First-principles data

According to HSE06, magnesium boronitride in P4/mmm (biaxially strained by +3% in the (001) plane) has a lattice parameter a of 3.173 Å, a c of 7.770 Å, a D_calc of 2.670 g/cm^3, a mean nearest-neighbor separation of 1.749 Å, a smallest first-neighbour distance of boron of 1.340 Å and a first-shell B bond distance (max.) of 1.340 Å. Experimentally, Mg3BN3 (tetragonal, high-pressure phase) has a density of 2.8 g/cm³ (calculated from lattice parameters).